Calculated properties

r²SCAN run on La2Zn3Ga5 (Ibam) finished: colour CIELAB (L*) = 81, colour CIELAB (a*) = 0.00, colour CIELAB (b*) = 0.00, colour CIELAB (C*) = 1
r²SCAN run on SrPd4In2 (I4/mcm) finished: colour CIELAB (L*) = 79, colour CIELAB (a*) = 0.00, colour CIELAB (b*) = 10, colour CIELAB (C*) = 10
r²SCAN run on monoclinic Hf5TaC4 (No. 12) finished: colour CIELAB (L*) = 73, colour CIELAB (a*) = 0.00, colour CIELAB (b*) = 8, colour CIELAB (C*) = 8
r²SCAN run on La2Y2Ag (I4/mmm) finished: colour CIELAB (L*) = 81, colour CIELAB (a*) = -1, colour CIELAB (b*) = -4, colour CIELAB (C*) = 4
r²SCAN run on rhombohedral Hf2ZrN2 (No. 166) finished: colour CIELAB (L*) = 78, colour CIELAB (a*) = 2, colour CIELAB (b*) = 6, colour CIELAB (C*) = 6
r²SCAN run on rhombohedral Hf2V3Rh (No. 166) finished: colour CIELAB (L*) = 84, colour CIELAB (a*) = -1, colour CIELAB (b*) = 7, colour CIELAB (C*) = 7
r²SCAN run on rhombohedral Pt3Ag2 (No. 166) finished: colour CIELAB (L*) = 84, colour CIELAB (a*) = 1, colour CIELAB (b*) = 7, colour CIELAB (C*) = 7
r²SCAN run on orthorhombic MgPd2Al5 (No. 71) finished: colour CIELAB (L*) = 83, colour CIELAB (a*) = -1, colour CIELAB (b*) = -1, colour CIELAB (C*) = 2
r²SCAN run on tetragonal Hf4CuSi (No. 124) finished: colour CIELAB (L*) = 78, colour CIELAB (a*) = 0.00, colour CIELAB (b*) = 6, colour CIELAB (C*) = 6
r²SCAN run on Zr9Mo4B (P63/mmc) finished: colour CIELAB (L*) = 81, colour CIELAB (a*) = 0.00, colour CIELAB (b*) = 0.00, colour CIELAB (C*) = 1
r²SCAN run on Ca3Ni6GaB2 (R-3m) finished: colour CIELAB (L*) = 76, colour CIELAB (a*) = 2, colour CIELAB (b*) = 5, colour CIELAB (C*) = 5
r²SCAN run on monoclinic WRh6Pt2 (No. 12) finished: colour CIELAB (L*) = 89, colour CIELAB (a*) = 0.00, colour CIELAB (b*) = 2, colour CIELAB (C*) = 2